Calculated properties

With r2SCAN on HSE06 geometries, we obtain for N on the O site in zincite (zinc oxide) (charge 0, spin 1/2, about Cs symmetry, nucleus: Zn with 3 O at 1.95 to 1.99 Å and 1 N at 1.98 Å, 1.98 Å from the atom with the most spin, mean of 2 alike) (remark: its structure isn't quite that of the measured centre; the isotropic part lacks core polarization) an isotropic part of the zinc-67 hyperfine coupling of -9.42 MHz and a ⁶⁷Zn dipolar hyperfine coupling T (A∥ = a_iso + 2T) of 5.71 MHz.